Simulation summary

- gaseous Rh(O)H2⁺, triplet, rearranged, cation of: dihydridooxorhodium: ωB97X-D3(BJ) harmonic vibrational frequency of mode 1 of 6 (ascending order) 372 cm^-1, harmonic vibrational frequency of mode 2 of 6 (ascending order) 587 cm^-1, harmonic vibrational frequency of mode 3 of 6 (ascending order) 826 cm^-1, harmonic vibrational frequency of mode 4 of 6 (ascending order) 1019 cm^-1, harmonic vibrational frequency of mode 5 of 6 (ascending order) 1284 cm^-1, harmonic vibrational frequency of mode 6 of 6 (ascending order) 3475 cm^-1
- 4H-silicon carbide (P63mc), Si_i, 4H polytype, charge +4, C3v symmetry, atom: the defect's Si, with 4 C and 6 Si as neighbours: RPBE at r²SCAN's lattice Einstein wavenumber ν̃_E in the stiffest direction with the remaining atoms held fixed 555 cm^-1
- the gas-phase dissociative electron attachment e⁻ + Ge(OH)(acac) → Ge(acac)⁻ + OH, acac: acetylacetonato: B2GP-PLYP-D3(BJ)//ωB97X-D3(BJ) (remark: not checked against measurements; a ground state's spin is unsure) thermodynamic threshold (T = 0 K) 3.86 eV
- freestanding Hf0.5Zr0.5O2 membrane with (111) faces and 8 cation layers, derived from the monoclinic P21/c polymorph, clean surfaces, Hf and Zr occupying alternate lattice planes: one-shot HSE06 on r²SCAN+rVV10 orbitals and geometries (remark: not checked against measurements; the k-mesh can miss a band edge) mean IE of the two faces 7.88 eV, E_ea averaged over the two sides 2.53 eV, calculated band gap (counting any surface states) 5.36 eV
- hydroxylated m-ZrO2(-111) with 4.5 bridging OH/nm², reaction O-H* + Hf(NMe2)4 → O-Hf(NMe2)3* + HNMe2 (Hf(NMe2)4 = tetrakis(dimethylamido)hafnium) at a full inhibitor layer of butanal (bound by butanal + H* → C4H9O*; 3.0 per nm²), cell footprint 1.33 nm²: ωB97M-V//r²SCAN+rVV10 (remark: not checked against measurements) ΔE_rxn (separated reactants → adsorbed products) -1.39 eV
- an O vacancy with added N near the interface of amorphous Al2O3 on amorphous InGaZnO4, 2.0 Å into the amorphous Al2O3 from interface 2: HISS (remark: one site in one model; a lower structure may be missing; its depth differs with its charge; not checked against measurements) reaction energy of passivation with N2 as the atomic reservoir, E_F at midgap of amorphous InGaZnO4 (negative if exothermic) 3.82 eV, ΔE_pass for NH3 → passivated defect + 3/2 H2, E_F at midgap of a-InGaZnO4 (negative = exothermic) 5.04 eV
- clean monoclinic HfO2(-111) slab, O atom (in CHO2; bonded to C, and to Hf of the surface; one of 2 alike) of reacted HCOOH (split into CHO2 (on Hf) and H (on O)), coverage 0.76 × 10¹⁴ cm⁻²: HSE06 ΔSCF on r²SCAN+rVV10 geometries (remark: its lab check passed, but had no case like this; other products may be lower) O 1s BE (vs. E_vac of the adsorbate-free surface, one-point calibration to experiment) 537.70 eV, O 1s BE shift from the substrate signal 2.21 eV
- amorphous Ga2O3, O atom (of a hydroxyl; neighbours Ga at 1.87 Å (which has 4 O), Ga at 1.89 Å (4 O); H at 0.975 Å; 0.98 Å from the defect) at an O vacancy holding two H (charge +2; as one H on metal and a hydroxyl; the missing O was bonded to 3 Ga; nearest metals Ga at 1.8 Å, Ga at 1.9 Å, Ga at 2.4 Å, Ga at 3.1 Å and Ga at 3.5 Å): r2SCAN (remark: such values missed their lab check; a learned potential made the glass; the sign means little, as η is near 1) C_Q(¹⁷O) 5.50 MHz, quadrupolar asymmetry 0.94
- removal of one fluorine atom from an isolated CF3OCHF2 molecule to leave CF3OCHF, parent molecule: difluoromethyl trifluoromethyl ether: PBE0-D3(BJ)//ωB97X-D3(BJ) (remark: not checked against measurements) bond dissociation energy D_0 5.13 eV
- orthorhombic germanium selenide, Cr_i: HSE06 closest chromium–selenium distance, charge state +2 2.49 Å, closest chromium–selenium distance, charge state +1 2.50 Å, closest chromium–selenium distance, charge state 0 2.38 Å
- gaseous CoMe2, name: dimethylcobalt: ωB97X-D3(BJ) distance from the cobalt centre to a ligand carbon atom 1.986 Å, C–Co–C valence angle 147 degrees
- Si(111), with one F on each top Si atom, etch step (*Si)2SiF2 + HF(g) → (*Si)SiF3 + *SiH (HF breaking the Si-Si back bond; once the site has reacted with 1 F2), 1.15 nm² cell: transition-state theory on HSE06-D3(BJ)//r²SCAN+rVV10 with a CCSD(T) cluster correction (remark: r2SCAN+rVV10 missed its lab check on barriers; an adsorbed atom starts beneath the surface) log10 of the gas-surface reaction rate per open site in s⁻¹ at 1 Torr and 25 °C, gas phase as the initial state -20.6, log10 of the gas-surface reaction rate per open site in s⁻¹ at 1 Torr and 250 °C, gas phase as the initial state -10.6, log10 of the gas-surface reaction rate per open site in s⁻¹ at 1 Torr and 600 °C, gas phase as the initial state -5.3